First-principles data

| formula | system | method | height of the carbon atom over the uppermost atoms of the pristine surface [Å] | d_min(C–Ni) [Å] | partial charge on C from Bader analysis [e] | change in the slab's magnetic moment [μ_B] |
|---|---|---|---|---|---|---|
| the transition state for diffusion of C into the ferromagnetic Ni(111) surface | 2.1 C atoms/nm², between its most stable site up to 2.15 Å deep and that 2.15 to 4.3 Å deep | rev-vdW-DF2 | -1.91 | 1.70 | -0.49 | -3.1 |